First-principles data

substitutional Sb at the Mo site 4.6 Å below the Si-terminated (10-11) surface of hexagonal MoSi$_{2}$ by RPBE on rescaled rev-vdW-DF2 geometries (remark: the same calculation in rev-vdW-DF2 missed its lab check on pure metals) -> ΔE$_{sub}$ (Sb from SbH$_{3}$(g) − 3/2 H$_{2}$(g), Mo to Mo(s)) 4.79 eV
Zr in place of one Cu atom in the top plane of the Cu(111) surface by RPBE on rescaled rev-vdW-DF2 geometries (remark: the same calculation in rev-vdW-DF2 missed its lab check on pure metals) -> substitution energy of Zr for Cu relative to bulk Zr and bulk Cu 0.36 eV, segregation energy ΔE$_{seg}$ referenced to a like site 4.1 Å beneath the surface (negative values favour this site) -0.07 eV
Pt in place of one Ti atom 2.8 Å below the Si/Ti-terminated C54-TiSi2(131) surface, axes a < b < c by RPBE on rescaled rev-vdW-DF2 geometries (remark: the same calculation in rev-vdW-DF2 missed its lab check on pure metals) -> substitution energy of Pt for Ti relative to bulk Pt and bulk Ti 1.03 eV, segregation energy ΔE$_{seg}$ referenced to a like site 4.6 Å beneath the surface (negative values favour this site) 0.24 eV
Rh substituting for one Pd atom at a depth of 1.9 Å in Pd(100) by BEEF-vdW on rescaled rev-vdW-DF2 geometries (remark: the same calculation in rev-vdW-DF2 missed its lab check on pure metals) -> substitution energy of Rh for Pd relative to bulk Rh and bulk Pd 0.30 eV, segregation energy ΔE$_{seg}$ referenced to a like site 3.9 Å beneath the surface (negative values favour this site) 0.02 eV
Co/Si-terminated CoSi$_{2}$(110) with one Si atom 1.9 Å below the surface replaced by Mg by rev-vdW-DF2 (remark: this method missed its lab check on pure metals) -> substitution energy of Mg for Si relative to bulk Mg and bulk Si 1.25 eV, segregation energy ΔE$_{seg}$ referenced to a like site 3.8 Å beneath the surface (negative values favour this site) 0.12 eV
single Sn_Si defect 5.6 Å beneath the Si-terminated ZrSi$_{2}$(021) surface, cell axes ordered c < a < b by BEEF-vdW on rescaled rev-vdW-DF2 geometries (remark: the same calculation in rev-vdW-DF2 missed its lab check on pure metals) -> substitution energy E$_{sub}$ (Sn from solid α-Sn, Si to solid Si) 1.48 eV
Zn-substituted Ru(10-11) (one host atom replaced in the top layer) by r²SCAN+rVV10 on rescaled rev-vdW-DF2 geometries (remark: the same calculation in rev-vdW-DF2 missed its lab check on pure metals) -> substitution energy of Zn for Ru relative to bulk Zn and bulk Ru -0.96 eV, segregation energy ΔE$_{seg}$ referenced to a like site 4.4 Å beneath the surface (negative values favour this site) -1.39 eV
substitutional Ga on the Ni site in amorphous Ni$_{50}$Ta$_{50}$, mean value over the sites sampled by RPBE on r²SCAN geometries (remark: not checked against measurements; a learned potential made the glass; only 2 sites gave a value) -> E$_{sub}$ with μ_Ga and μ_Ni set to the bulk elements 0.12 eV
Ta in place of one Al atom 4.2 Å below the Al/Ru-terminated RuAl(110) surface by RPBE on rescaled rev-vdW-DF2 geometries (remark: the same calculation in rev-vdW-DF2 missed its lab check on pure metals) -> substitution energy of Ta for Al relative to bulk Ta and bulk Al -0.47 eV
substitutional Pd on the Ta site in amorphous Ta$_{40}$W$_{35}$Si$_{25}$, mean value over the sites sampled by DFT-r2SCAN (remark: not checked against measurements; a learned potential made the glass; only 2 sites gave a value) -> E$_{sub}$ with μ_Pd and μ_Ta set to the bulk elements 0.32 eV
substitutional Hf on the W site in amorphous WSi$_{2}$, mean value over the sites sampled by DFT-r2SCAN (remark: not checked against measurements; a learned potential made the glass) -> E$_{sub}$ with μ_Hf and μ_W set to the bulk elements -0.40 eV
Ir_Si defect 3.5 Å beneath the Ni-terminated (100) surface of δ-Ni$_{2}$Si, b < a < c setting by RPBE on rescaled rev-vdW-DF2 geometries (remark: the same calculation in rev-vdW-DF2 missed its lab check on pure metals; the clean slab may be magnetic) -> substitution energy of Ir for Si relative to bulk Ir and bulk Si 2.60 eV
substitutional Zn on the Ti site in amorphous Ti$_{47}$N$_{33}$O$_{20}$, mean value over the sites sampled by DFT-r2SCAN (remark: not checked against measurements; a learned potential made the glass) -> E$_{sub}$ with μ_Zn and μ_Ti set to the bulk elements 3.47 eV
Pd-substituted Mo(100) (one host atom replaced in the top layer) by BEEF-vdW on rescaled rev-vdW-DF2 geometries (remark: the same calculation in rev-vdW-DF2 missed its lab check on pure metals) -> substitution energy of Pd for Mo relative to bulk Pd and bulk Mo -1.26 eV, segregation energy ΔE$_{seg}$ referenced to a like site 4.6 Å beneath the surface (negative values favour this site) -2.15 eV
(112) slab of tetragonal WSi$_{2}$ with one Nb atom substituted at the W site 5.1 Å below its Si-terminated surface by BEEF-vdW on rescaled rev-vdW-DF2 geometries (remark: the same calculation in rev-vdW-DF2 missed its lab check on pure metals) -> substitution energy of Nb for W relative to bulk Nb and bulk W -0.30 eV
In on Ni's site in amorphous Ni50Zr50, mean over sites by RPBE on r²SCAN geometries (remark: not checked against measurements; a learned potential made the glass; only 2 sites gave a value) -> E$_{sub}$ with μ_In and μ_Ni set to the bulk elements 1.23 eV
Nb substituting for one Rh atom at a depth of 1.2 Å in Rh(110) by BEEF-vdW on rescaled rev-vdW-DF2 geometries (remark: the same calculation in rev-vdW-DF2 missed its lab check on pure metals) -> substitution energy of Nb for Rh relative to bulk Nb and bulk Rh -2.09 eV, segregation energy ΔE$_{seg}$ referenced to a like site 5.2 Å beneath the surface (negative values favour this site) -0.19 eV
substitutional Bi on the Ti site in amorphous Ti$_{38}$B$_{25}$N$_{37}$, mean value over the sites sampled by PBEsol on r²SCAN geometries (remark: not checked against measurements; a learned potential made the glass) -> E$_{sub}$ with μ_Bi and μ_Ti set to the bulk elements 5.63 eV
Nb in place of one Al atom 4.1 Å below the Al/Co-terminated CoAl(110) surface by RPBE on rescaled rev-vdW-DF2 geometries (remark: the same calculation in rev-vdW-DF2 missed its lab check on pure metals) -> substitution energy of Nb for Al relative to bulk Nb and bulk Al 0.85 eV
Zn in place of one Sc atom 2.6 Å below the Sc-terminated ScSi(010) surface, axes c < a < b by r²SCAN+rVV10 on rescaled rev-vdW-DF2 geometries (remark: the same calculation in rev-vdW-DF2 missed its lab check on pure metals) -> substitution energy of Zn for Sc relative to bulk Zn and bulk Sc 2.91 eV, segregation energy ΔE$_{seg}$ referenced to a like site 4.8 Å beneath the surface (negative values favour this site) 0.00 eV
one Zn atom filling a single Si vacancy 5.0 Å beneath the Si/Ti-terminated (210) facet of TiSi, in the b < c < a setting by r²SCAN+rVV10 on rescaled rev-vdW-DF2 geometries (remark: the same calculation in rev-vdW-DF2 missed its lab check on pure metals) -> substitution energy of Zn for Si relative to bulk Zn and bulk Si 1.17 eV
Be on Ta's site in amorphous Ta39Al14N47, mean over sites by RPBE on r²SCAN geometries (remark: not checked against measurements; a learned potential made the glass) -> E$_{sub}$ with μ_Be and μ_Ta set to the bulk elements 0.85 eV
substitutional Ti on the Ru site in amorphous Ru$_{72}$B$_{28}$, mean value over the sites sampled by PBEsol on r²SCAN geometries (remark: not checked against measurements; a learned potential made the glass) -> E$_{sub}$ with μ_Ti and μ_Ru set to the bulk elements -1.63 eV
Pd_Ir defect 0.8 Å beneath the Si-terminated (011) surface of IrSi, b < a < c setting by BEEF-vdW on rescaled rev-vdW-DF2 geometries (remark: the same calculation in rev-vdW-DF2 missed its lab check on pure metals) -> substitution energy of Pd for Ir relative to bulk Pd and bulk Ir -0.20 eV, segregation energy ΔE$_{seg}$ referenced to a like site 3.5 Å beneath the surface (negative values favour this site) -0.24 eV
Ag_Ni defect 4.3 Å beneath the Al-terminated (100) surface of NiAl by r²SCAN+rVV10 on rescaled rev-vdW-DF2 geometries (remark: the same calculation in rev-vdW-DF2 missed its lab check on pure metals; the clean slab may be magnetic; run without spin, though it may be magnetic) -> formation energy of substitutional Ag on the Ni site, referenced to solid Ag and ferromagnetic solid Ni 1.86 eV
Nb on W's site in amorphous W2C, mean over sites by RPBE on r²SCAN geometries (remark: not checked against measurements; a learned potential made the glass) -> E$_{sub}$ with μ_Nb and μ_W set to the bulk elements -0.88 eV
V on Ta's site in amorphous TaB2, mean over sites by DFT-r2SCAN (remark: not checked against measurements; a learned potential made the glass) -> E$_{sub}$ with μ_V and μ_Ta set to the bulk elements -0.01 eV
substitutional Sn on the Ta site in amorphous Ir$_{45}$Ta$_{55}$, mean value over the sites sampled by RPBE on r²SCAN geometries (remark: not checked against measurements; a learned potential made the glass; only 2 sites gave a value) -> E$_{sub}$ with μ_Sn and μ_Ta set to the bulk elements 1.00 eV
substitutional K on the Ru site in amorphous Ru$_{37}$Ta$_{37}$N$_{26}$, mean value over the sites sampled by PBEsol on r²SCAN geometries (remark: not checked against measurements; a learned potential made the glass; only 2 sites gave a value) -> E$_{sub}$ with μ_K and μ_Ru set to the bulk elements 4.57 eV
Ni/Si-terminated NiSi(010) with one Si atom 5.0 Å below the surface replaced by Mg, b < a < c setting by rev-vdW-DF2 (remark: this method missed its lab check on pure metals) -> substitution energy of Mg for Si relative to bulk Mg and bulk Si 0.75 eV
Sc_Ta in ε-TaN(10-11) (N termination, site depth 3.3 Å) by BEEF-vdW on rescaled rev-vdW-DF2 geometries (remark: the same calculation in rev-vdW-DF2 missed its lab check on pure metals) -> substitution energy of Sc for Ta relative to bulk Sc and bulk Ta -0.47 eV
B on Zr's site in amorphous Zr41Si11N48, mean over sites by RPBE on r²SCAN geometries (remark: not checked against measurements; a learned potential made the glass) -> E$_{sub}$ with μ_B and μ_Zr set to the bulk elements 2.16 eV